DFT results

Calculations on the reaction Ti(CH3)2Cp2* → Ti(CH3)Cp2* + CH3* on Si-terminated C54-TiSi2(111) precovered with 5.5 I per nm² (surface cell area 1.82 nm²) with harmonic transition-state theory on optB88-vdW//rev-vdW-DF2 (remark: the same calculation in rev-vdW-DF2 missed its lab check on clean surfaces' barriers; any barrier to entering the layer is left out; no saddle, and the path may rise further; may be too fast, as any rise to the separated fragments isn't counted) yield a log10(sr) at 300 °C, with sr the reactive sticking coefficient without blocking by the layer of -1.1.
With r²SCAN, we obtain for an O atom (bonded to 3 In at 2.13 to 2.17 Å) in amorphous In-Zn oxide (In:Zn = 5:1) (defect-free, quenched sample 6) (remark: such values missed their lab check; a learned potential made the glass) a NQCC C_Q for ¹⁷O of 3.07 MHz and a ηQ of 0.42.